Relaxed structures from a DFT study of In on W's site at the 1/2⟨111⟩ edge dislocation in W (Im-3m)

They can include metastable forms and reference structures, such as a clean host or a free molecule. Learned potentials proposed many of the starting structures, and made any amorphous part.

The defect in the dipole's cell (InW608), relaxed in PBEsol with the first 428 atoms held:
609
Lattice="39.8148 0 0 0.4843 31.2347 -2.5757 0 0 7.7272" pbc="T T T"
W 0.711 15.689 -1.291
W 3.355 15.82 -1.294
W 6.01 15.929 -1.294
W 14.012 15.882 -1.284
W 8.679 15.984 -1.291
W 11.351 15.967 -1.287
W 27.293 19.743 -1.307
W 29.903 19.706 -1.28
W 32.508 19.807 -1.268
W 24.691 19.888 -1.308
W 22.074 20.048 -1.298
W 35.114 19.969 -1.275
W 37.748 20.111 -1.284
W 0.592 20.234 -1.29
W 19.429 20.182 -1.291
W 3.272 20.339 -1.292
W 16.762 20.297 -1.286
W 5.967 20.417 -1.292
W 11.377 20.444 -1.288
W 14.076 20.389 -1.286
W 8.672 20.455 -1.29
W 28.317 24.322 -1.302
W 25.301 24.433 -1.316
W 34.634 24.493 -1.264
W 22.467 24.559 -1.307
W 37.432 24.606 -1.277
W 0.388 24.712 -1.285
W 19.688 24.675 -1.297
W 3.152 24.807 -1.289
W 16.925 24.777 -1.291
W 5.909 24.88 -1.291
W 8.663 24.918 -1.29
W 11.415 24.911 -1.289
W 14.168 24.861 -1.289
W 28.538 28.661 -1.29
W 31.413 28.692 -1.287
W 25.661 28.755 -1.287
W 34.294 28.822 -1.287
W 22.781 28.905 -1.29
W 19.92 29.047 -1.291
W 37.164 28.962 -1.287
W 40.011 29.091 -1.287
W 3.028 29.21 -1.289
W 17.08 29.177 -1.29
W 5.849 29.31 -1.29
W 14.257 29.289 -1.29
W 8.653 29.368 -1.291
W 11.45 29.361 -1.29
W 31.744 24.36 -1.244
W 5.374 9.097 -0.057
W 7.901 9.272 -0.063
W 26.541 22.045 -0.076
W 0.574 0.068 -0.001
W 17.627 0.074 -0.002
W 3.426 0.197 -0.001
W 14.772 0.211 -0.003
W 6.273 0.311 -0.003
W 11.928 0.324 0
W 9.102 0.365 -0.002
W 34.573 4.195 0
W 37.372 4.295 -0.003
W 0.37 4.408 -0.006
W 3.21 4.536 -0.01
W 6.105 4.687 -0.01
W 12.079 4.715 -0.001
W 9.093 4.819 0
W 37.193 8.722 -0.002
W 39.901 8.827 -0.008
W 2.76 8.949 -0.023
W 10.375 9.293 0.041
W 37.052 13.234 0.002
W 39.701 13.363 0
W 2.523 13.502 -0.004
W 5.157 13.643 -0.005
W 7.801 13.742 -0.004
W 13.098 13.666 0.002
W 10.452 13.753 0
W 31.679 17.526 0.002
W 34.318 17.644 0.003
W 36.952 17.787 0.001
W 18.472 17.949 0.001
W 39.592 17.923 -0.003
W 2.43 18.047 -0.005
W 5.097 18.148 -0.005
W 15.82 18.071 0.002
W 7.779 18.21 -0.003
W 10.468 18.217 0
W 13.151 18.166 0.002
W 29.042 21.943 -0.008
W 23.981 22.227 -0.038
W 34.084 22.199 0.041
W 36.724 22.337 0.015
W 21.334 22.366 -0.014
W 18.644 22.481 -0.005
W 39.41 22.452 0.003
W 2.308 22.552 -0.002
W 5.031 22.632 -0.004
W 15.933 22.578 -0.001
W 7.758 22.681 -0.003
W 10.486 22.687 -0.001
W 13.212 22.651 0
W 27.516 26.477 0.012
W 30.499 26.459 -0.01
W 24.566 26.638 -0.007
W 33.462 26.607 0.008
W 21.699 26.785 -0.009
W 36.336 26.751 0.008
W 18.875 26.91 -0.005
W 39.164 26.873 0.003
W 2.158 26.983 0
W 16.072 27.02 -0.002
W 4.952 27.076 -0.002
W 7.733 27.134 -0.003
W 10.508 27.145 -0.002
W 13.285 27.104 -0.001
W 33.269 30.965 0
W 36.119 31.087 -0.002
W 38.972 31.217 -0.001
W 12.895 9.13 0.063
W 31.534 22.019 0.076
W 7.845 6.914 1.249
W 33.685 1.962 1.288
W 36.509 2.071 1.286
W 39.346 2.193 1.285
W 2.385 2.325 1.284
W 13.895 2.44 1.286
W 5.261 2.468 1.286
W 8.141 2.579 1.282
W 11.014 2.568 1.288
W 36.365 6.465 1.286
W 39.13 6.564 1.281
W 2.091 6.674 1.271
W 4.908 6.789 1.259
W 11.331 6.902 1.325
W 36.219 10.936 1.29
W 38.894 11.047 1.287
W 1.731 11.175 1.279
W 4.355 11.326 1.27
W 6.958 11.479 1.267
W 9.565 11.543 1.288
W 12.173 11.461 1.306
W 33.473 15.345 1.292
W 36.124 15.464 1.291
W 38.766 15.598 1.287
W 1.592 15.734 1.284
W 14.896 15.844 1.292
W 4.239 15.86 1.281
W 12.24 15.945 1.29
W 6.899 15.955 1.283
W 9.57 15.986 1.287
W 28.16 19.714 1.275
W 30.771 19.728 1.302
W 25.556 19.831 1.266
W 33.374 19.86 1.307
W 22.949 19.998 1.275
W 35.988 20.02 1.298
W 20.313 20.139 1.283
W 38.631 20.154 1.289
W 1.483 20.271 1.284
W 17.653 20.261 1.288
W 4.169 20.369 1.283
W 6.868 20.435 1.285
W 12.278 20.431 1.289
W 14.973 20.361 1.29
W 9.574 20.457 1.287
W 29.625 24.324 1.299
W 26.275 24.381 1.25
W 32.724 24.407 1.321
W 23.402 24.52 1.266
W 35.573 24.531 1.308
W 20.612 24.637 1.277
W 38.357 24.643 1.295
W 1.309 24.746 1.289
W 17.845 24.745 1.283
W 4.072 24.835 1.286
W 15.086 24.836 1.286
W 6.828 24.898 1.285
W 9.58 24.921 1.286
W 12.332 24.899 1.287
W 26.622 28.713 1.289
W 29.496 28.659 1.29
W 32.372 28.73 1.287
W 23.739 28.855 1.287
W 35.253 28.87 1.289
W 20.871 29.001 1.285
W 38.115 29.006 1.289
W 1.141 29.131 1.288
W 18.025 29.135 1.285
W 3.97 29.246 1.286
W 6.786 29.336 1.285
W 12.383 29.343 1.285
W 15.196 29.255 1.286
W 9.586 29.374 1.285
W 3.644 8.994 2.544
W 6.228 9.16 2.504
W 8.746 9.3 2.54
W 27.375 21.99 2.507
W 24.843 22.174 2.525
W 1.525 0.112 2.575
W 4.377 0.238 2.574
W 15.724 0.166 2.573
W 7.218 0.338 2.571
W 12.874 0.291 2.574
W 10.042 0.362 2.574
W 35.505 4.226 2.575
W 38.308 4.331 2.572
W 1.313 4.449 2.568
W 4.167 4.583 2.566
W 7.089 4.737 2.574
W 13.058 4.661 2.581
W 10.076 4.81 2.566
W 38.098 8.755 2.572
W 0.982 8.865 2.564
W 11.222 9.255 2.642
W 35.28 13.158 2.579
W 37.936 13.276 2.577
W 0.766 13.408 2.574
W 3.401 13.55 2.571
W 13.976 13.623 2.578
W 6.037 13.683 2.571
W 11.336 13.732 2.577
W 8.685 13.758 2.573
W 32.56 17.559 2.578
W 35.196 17.692 2.578
W 37.831 17.834 2.575
W 0.66 17.966 2.572
W 16.705 18.033 2.577
W 3.317 18.084 2.57
W 14.043 18.138 2.578
W 5.99 18.174 2.571
W 8.675 18.219 2.573
W 11.364 18.205 2.576
W 29.852 21.943 2.608
W 32.369 22.081 2.645
W 34.953 22.248 2.605
W 22.222 22.323 2.556
W 19.544 22.444 2.569
W 37.614 22.377 2.585
W 0.498 22.487 2.577
W 16.838 22.548 2.574
W 3.215 22.581 2.572
W 14.12 22.63 2.576
W 5.939 22.653 2.572
W 8.667 22.688 2.573
W 11.395 22.68 2.575
W 28.518 26.434 2.583
W 31.505 26.505 2.575
W 25.536 26.583 2.568
W 22.649 26.739 2.566
W 34.427 26.659 2.583
W 37.282 26.793 2.581
W 19.814 26.871 2.57
W 40.102 26.911 2.577
W 3.09 27.016 2.574
W 17.005 26.986 2.572
W 5.88 27.1 2.573
W 8.658 27.144 2.573
W 11.433 27.137 2.574
W 14.212 27.08 2.574
W 31.377 30.904 2.578
W 34.218 31.004 2.575
W 37.07 31.13 2.574
W 3.022 6.712 3.841
W 5.87 6.835 3.829
W 5.223 11.382 3.842
W 7.826 11.514 3.846
W 26.424 19.783 3.842
W 23.821 19.945 3.847
W 27.263 24.342 3.824
W 24.346 24.479 3.839
W 21.538 24.598 3.849
W 34.625 1.996 3.863
W 37.454 2.111 3.861
W 0.48 2.236 3.86
W 3.342 2.372 3.86
W 14.856 2.39 3.862
W 6.223 2.512 3.862
W 11.973 2.532 3.86
W 9.099 2.584 3.859
W 37.286 6.497 3.86
W 0.238 6.599 3.854
W 8.96 6.919 3.85
W 12.319 6.864 3.899
W 37.113 10.971 3.865
W 39.78 11.088 3.86
W 2.609 11.222 3.852
W 13.041 11.413 3.883
W 10.437 11.53 3.874
W 34.358 15.382 3.868
W 37.005 15.508 3.865
W 39.646 15.643 3.862
W 2.473 15.778 3.858
W 15.778 15.802 3.867
W 5.124 15.897 3.857
W 13.127 15.916 3.867
W 7.788 15.974 3.86
W 10.46 15.981 3.864
W 29.031 19.7 3.86
W 31.639 19.763 3.882
W 34.242 19.916 3.879
W 21.195 20.095 3.856
W 36.866 20.067 3.87
W 18.542 20.222 3.863
W 39.518 20.195 3.863
W 2.377 20.306 3.859
W 15.868 20.331 3.865
W 5.068 20.395 3.859
W 7.77 20.447 3.861
W 13.178 20.412 3.865
W 10.476 20.453 3.863
W 30.748 24.329 3.899
W 33.686 24.453 3.89
W 36.505 24.568 3.879
W 18.767 24.71 3.857
W 39.28 24.678 3.868
W 2.231 24.778 3.863
W 16.005 24.808 3.861
W 4.99 24.859 3.861
W 7.746 24.911 3.861
W 10.498 24.919 3.862
W 13.25 24.882 3.862
W 27.58 28.676 3.862
W 30.454 28.664 3.868
W 24.7 28.804 3.863
W 33.333 28.774 3.864
W 36.209 28.917 3.865
W 21.824 28.954 3.861
W 39.063 29.049 3.864
W 18.971 29.092 3.86
W 2.086 29.171 3.863
W 16.137 29.217 3.861
W 4.91 29.28 3.861
W 13.319 29.319 3.861
W 7.72 29.356 3.861
W 10.518 29.371 3.861
W 16.676 0.12 5.149
W 5.325 0.277 5.149
W 13.822 0.253 5.149
W 8.161 0.356 5.148
W 36.438 4.259 5.149
W 39.246 4.369 5.146
W 2.259 4.491 5.142
W 5.133 4.634 5.141
W 11.078 4.768 5.137
W 39.001 8.79 5.146
W 1.873 8.905 5.135
W 4.513 9.043 5.108
W 7.064 9.223 5.073
W 1.645 13.455 5.149
W 4.278 13.598 5.146
W 6.918 13.717 5.147
W 38.711 17.879 5.149
W 1.544 18.008 5.147
W 4.206 18.118 5.146
W 6.884 18.195 5.147
W 28.222 21.951 5.107
W 25.703 22.115 5.086
W 23.107 22.277 5.124
W 20.442 22.406 5.141
W 17.742 22.515 5.148
W 4.122 22.608 5.147
W 6.848 22.669 5.148
W 29.501 26.424 5.149
W 23.604 26.691 5.143
W 20.755 26.829 5.144
W 17.939 26.949 5.147
W 6.806 27.119 5.148
W 9.583 27.148 5.149
W 15.141 27.052 5.149
W 39.438 0.025 5.15
W 2.475 0.155 5.151
W 10.984 0.347 5.151
W 14.028 4.606 5.156
W 8.095 4.783 5.159
W 36.287 8.69 5.151
W 12.057 9.2 5.225
W 9.556 9.3 5.156
W 36.167 13.195 5.154
W 38.819 13.319 5.152
W 12.218 13.703 5.154
W 9.568 13.762 5.15
W 33.439 17.599 5.154
W 36.074 17.739 5.153
W 17.589 17.992 5.153
W 14.932 18.106 5.154
W 9.572 18.221 5.15
W 12.259 18.189 5.153
W 30.696 21.97 5.212
W 33.223 22.145 5.207
W 35.836 22.293 5.172
W 38.511 22.415 5.157
W 1.403 22.52 5.151
W 15.027 22.606 5.151
W 9.577 22.69 5.15
W 12.304 22.668 5.151
W 26.515 26.529 5.15
W 32.489 26.555 5.159
W 35.384 26.706 5.16
W 38.225 26.834 5.155
W 1.223 26.947 5.152
W 4.022 27.047 5.15
W 12.358 27.123 5.15
W 32.322 30.931 5.152
W 35.168 31.045 5.15
W 38.021 31.173 5.15
W 35.567 2.032 6.438
W 38.399 2.151 6.436
W 1.431 2.28 6.436
W 4.301 2.42 6.437
W 12.933 2.49 6.436
W 7.182 2.55 6.436
W 10.057 2.582 6.439
W 35.444 6.435 6.438
W 38.208 6.53 6.435
W 1.163 6.636 6.426
W 3.961 6.749 6.413
W 6.849 6.882 6.393
W 35.324 10.903 6.442
W 38.005 11.008 6.439
W 0.849 11.131 6.433
W 3.483 11.273 6.424
W 6.089 11.435 6.417
W 8.694 11.537 6.429
W 35.241 15.422 6.443
W 37.886 15.553 6.44
W 13.293 6.811 6.466
W 10.273 6.922 6.451
W 11.304 11.501 6.455
W 19.297 15.623 -1.288
W 16.658 15.759 -1.285
W 23.542 8.64 -0.055
W 26.242 4.111 -0.003
W 29.015 4.093 0.001
W 31.791 4.122 0.001
W 23.449 4.183 -0.003
W 20.661 4.297 0.004
W 17.837 4.413 0.004
W 14.991 4.553 0.006
W 26.285 8.575 0.022
W 29.027 8.553 -0.005
W 31.75 8.574 0.005
W 34.476 8.634 0.001
W 20.849 8.729 -0.012
W 18.151 8.839 0.008
W 15.488 8.967 0.024
W 29.026 13.024 0
W 31.714 13.049 0.002
W 23.659 13.147 -0.009
W 26.341 13.064 -0.007
W 34.391 13.125 0.003
W 21.009 13.25 -0.003
W 18.362 13.386 -0.002
W 15.731 13.528 0.002
W 26.38 17.542 -0.005
W 29.03 17.484 -0.001
W 23.743 17.67 -0.005
W 21.111 17.814 -0.002
W 27.612 30.895 -0.001
W 30.435 30.886 0.002
W 24.773 30.989 0.001
W 21.919 31.122 0.001
W 25.277 1.923 1.288
W 28.079 1.87 1.287
W 30.877 1.886 1.287
W 22.456 2.023 1.29
W 19.62 2.151 1.29
W 16.769 2.29 1.288
W 25.371 6.305 1.259
W 28.11 6.319 1.286
W 30.854 6.332 1.289
W 22.6 6.447 1.296
W 33.608 6.382 1.288
W 19.819 6.527 1.288
W 17.056 6.647 1.301
W 14.246 6.764 1.31
W 28.129 10.794 1.284
W 30.828 10.796 1.289
W 33.531 10.849 1.29
W 22.733 10.905 1.288
W 25.437 10.885 1.255
W 20.047 11.03 1.283
W 17.399 11.149 1.294
W 14.774 11.301 1.301
W 25.47 15.331 1.281
W 28.136 15.263 1.284
W 30.809 15.27 1.288
W 22.817 15.446 1.282
W 20.175 15.578 1.286
W 17.538 15.714 1.29
W 18.58 0.027 2.574
W 24.384 4.149 2.576
W 27.171 4.097 2.58
W 29.939 4.097 2.577
W 32.717 4.142 2.577
W 21.584 4.251 2.574
W 18.78 4.372 2.579
W 15.945 4.505 2.583
In 24.479 8.61 2.576
W 27.271 8.562 2.581
W 29.939 8.555 2.58
W 32.664 8.59 2.577
W 21.691 8.698 2.569
W 35.381 8.661 2.577
W 19.041 8.799 2.577
W 16.367 8.921 2.594
W 13.753 9.071 2.624
W 27.237 13.047 2.576
W 29.922 13.025 2.577
W 24.553 13.12 2.57
W 32.607 13.069 2.578
W 21.886 13.222 2.568
W 19.242 13.341 2.573
W 16.607 13.479 2.577
W 27.261 17.512 2.572
W 29.912 17.485 2.576
W 24.62 17.622 2.571
W 21.988 17.766 2.573
W 19.353 17.905 2.576
W 28.554 30.88 2.577
W 25.72 30.95 2.575
W 22.87 31.075 2.578
W 20.013 31.214 2.575
W 26.214 1.896 3.864
W 29.013 1.867 3.864
W 31.811 1.906 3.864
W 23.399 1.987 3.865
W 20.57 2.108 3.867
W 17.723 2.242 3.865
W 29.026 6.314 3.868
W 31.771 6.345 3.864
W 23.488 6.353 3.896
W 26.258 6.352 3.859
W 34.526 6.406 3.864
W 20.74 6.495 3.869
W 17.982 6.606 3.872
W 15.19 6.724 3.884
W 26.309 10.802 3.854
W 29.029 10.794 3.867
W 31.73 10.808 3.865
W 23.603 10.937 3.885
W 34.428 10.875 3.867
W 20.934 10.989 3.863
W 18.28 11.105 3.865
W 15.646 11.247 3.875
W 26.358 15.302 3.858
W 29.029 15.259 3.861
W 31.699 15.289 3.866
W 23.7 15.403 3.858
W 21.057 15.532 3.862
W 18.418 15.669 3.865
W 22.671 8.666 5.127
W 28.124 13.024 5.148
W 22.774 13.182 5.149
W 20.122 13.297 5.148
W 28.145 17.492 5.149
W 25.499 17.58 5.146
W 22.865 17.718 5.148
W 26.667 30.918 5.149
W 25.318 4.13 5.156
W 28.085 4.099 5.151
W 30.866 4.106 5.154
W 22.519 4.215 5.157
W 33.644 4.166 5.152
W 19.718 4.332 5.154
W 16.894 4.458 5.158
W 25.413 8.59 5.204
W 28.117 8.555 5.165
W 30.842 8.562 5.152
W 33.567 8.611 5.155
W 19.945 8.764 5.159
W 17.261 8.878 5.16
W 14.614 9.017 5.189
W 30.819 13.035 5.154
W 25.45 13.087 5.151
W 33.5 13.094 5.154
W 17.484 13.432 5.151
W 14.853 13.577 5.155
W 30.797 17.501 5.153
W 20.231 17.862 5.15
W 29.495 30.875 5.153
W 23.823 31.031 5.154
W 20.967 31.169 5.152
W 27.149 1.875 6.438
W 29.944 1.873 6.439
W 32.748 1.931 6.44
W 24.338 1.954 6.44
W 21.51 2.06 6.443
W 18.674 2.196 6.442
W 15.812 2.338 6.439
W 27.193 6.325 6.437
W 29.937 6.323 6.44
W 24.429 6.37 6.441
W 32.688 6.362 6.441
W 21.66 6.461 6.444
W 18.904 6.568 6.446
W 27.228 10.805 6.435
W 29.927 10.79 6.439
W 32.63 10.826 6.442
W 24.52 10.867 6.435
W 21.826 10.955 6.437
W 19.164 11.063 6.44
W 16.521 11.196 6.447
W 27.249 15.283 6.434
W 29.919 15.26 6.439
W 32.587 15.315 6.443
W 24.584 15.364 6.433
W 21.935 15.491 6.436
W 16.127 6.685 6.456
W 13.905 11.357 6.457
